An O atom (bonded to 3 In and 1 Ga; 3.02 Å from the defect) at interstitial H (charge +1; as a hydroxyl; nearest metals Ga at 2.4 Å, Zn at 2.7 Å, In at 2.7 Å, Ga at 2.8 Å and In at 3.0 Å) in a-InGaZnO (In:Ga:Zn = 1:2:1) was studied in HSE06 on r2SCAN geometries (remark: such values missed their lab check; a learned potential made the glass), where its electric quadrupole coupling constant C_Q of the O-17 nucleus equals 1.65 MHz.
Within HSE06+rVV10 on r2SCAN+rVV10 geometries, single Na atom on freestanding pristine monolayer 1H-MoS2 (remark: the same calculation in r2SCAN+rVV10 missed its lab check) is found to have an E_ads at the most favorable site, referenced to the isolated atom, positive for binding of 1.46 eV and a saddle-point energy for permeation relative to the free atom of 6.43 eV.